Computed values

Formula; Symmetry; Theory; Interband ε2 (3 eV); Interband ε2 (5 eV)
NbW14Mo; Cmmm; r2SCAN; 20; 21